DFT results

1. silver subfluoride (Ag2F) [P-3m1]: r²SCAN density of electronic states g(E) within roughly 0.4 eV on either side of the Fermi level 0.111 states/eV per atom
2. ZrTiSi4 [F222], Ta substituting for Zr, 1 in 6: SCAN density of electronic states g(E) within roughly 0.4 eV on either side of the Fermi level 0.321 states/eV per atom
3. AlVC2 [P3m1]: PBE density of electronic states g(E) within roughly 0.4 eV on either side of the Fermi level 0.231 states/eV per atom
4. CuTe, Cl-for-Te substitution in a sheet, Cl doping level: 12.5%: PBEsol density of electronic states g(E) within roughly 0.4 eV on either side of the Fermi level 0.291 states/eV per atom
5. ZrTa2C3 [P-3m1], vanadium-for-Zr substitution, substitution level 1/4: vdW-DF-cx density of electronic states g(E) within roughly 0.4 eV on either side of the Fermi level 0.348 states/eV per atom
6. PtNiSi2 [P4mm], Au-for-Pt substitution, Au doping level: 25%: optB88-vdW density of electronic states g(E) within roughly 0.4 eV on either side of the Fermi level 0.348 states/eV per atom
7. ZnGeAs2 [R3m]: r²SCAN density of electronic states g(E) within roughly 0.4 eV on either side of the Fermi level 0.139 states/eV per atom
8. Zr4CN3 [P4/mmm], neutral N vacancy (site 2 of 2), 32-atom supercell at +2.4% (001) epitaxial strain: r²SCAN density of electronic states g(E) within roughly 0.4 eV on either side of the Fermi level 0.305 states/eV per atom